First-principles data

When triclinic CaCuIrO$_{5}$ in P1, No. 1 is calculated with r2SCAN, the average phonon frequency ⟨ω⟩ is 339 1/cm, the Θ$_{D}$ from the first moment of the phonon DOS is 651 K, the largest phonon band gap is 11 1/cm, the zero-point energy (ZPE) is 63.1 meV atom⁻¹ and the c$_{v}$ at 298 K is 0.414 J/(g K).

When tetragonal Al$_{2}$Sn(BO$_{3}$)$_{2}$F$_{2}$ in I4$_{1}$/amd, No. 141 is calculated with r2SCAN, the max. polar LO freq. is 1428 1/cm.

When orthorhombic Ba$_{2}$ZnAs$_{2}$ in Cmc2$_{1}$, No. 36 (at 600 K) is calculated with r2SCAN+rVV10, the frequency ω at which the normalized cumulative κ$_{L}$ reaches 50% is 35 1/cm and the frequency ω at which the normalized cumulative κ$_{L}$ reaches 90% is 103 1/cm.

When rhombohedral As$_{2}$Se$_{3}$ in R$\bar{3}$m, No. 166 is calculated with HSE06 + SOC, the carrier concentration n = p in the undoped material at 600 K is 3.2e+16 cm⁻³ and the carrier concentration n = p in the undoped material at 900 K is 8.8e+17 cm⁻³.